Calculated properties

formula; system; method; remark; result
amorphous Ga-Zn oxide (Ga:Zn = 5:1); "Ga atom (neighbours O at 1.86, 1.93 and 1.99 Å; nearest metal Ga at 2.94 Å; 3.07 Å from the defect) with the most spin in its sphere at an O vacancy holding one H (charge 0; as H on metal; the missing O was bonded to 2 Ga and 1 Zn; nearest metals Ga at 1.6 Å, Zn at 2.1 Å, Ga at 2.8 Å, Ga at 3.1 Å and Ga at 3.2 Å)"; r2SCAN; "a learned potential made the glass; this form is never the stable one in HSE06"; "net s spin on the atom (in its PAW sphere) 0.193 electrons; net p spin on the atom (in its PAW sphere) 0.095 electrons; net d spin on the atom (in its PAW sphere) 0.006 electrons"
gas-phase dissociative ionization SbCl3(py) + e⁻ → [SbCl2(py)]⁺ + Cl + 2 e⁻; py: pyridine; PBE0-D3(BJ)//ωB97X-D3(BJ); not checked against measurements; thermochemical threshold energy at 0 K 9.39 eV
a-In-Ga-Zn-O (In:Ga:Zn = 3:1:1) containing an H_i defect; model 2 (168 atoms/cell), Fermi level at E_C, reservoir ½H2; HSE06; "a learned potential made the glass; the activation energy is too high, to judge by measurements"; lowest formation energy plus long-range migration barrier (charge +1) -0.04 eV
a-In-Ga-O (cation ratio In:Ga = 1:1); In atom (bonded to 5 O at 2.03 to 2.49 Å), quenched sample no. 7, free of defects; LAK on r2SCAN geometries; "such values missed their lab check, which had only other elements; a learned potential made the glass"; quadrupole coupling C_Q of ¹¹⁵In 252 MHz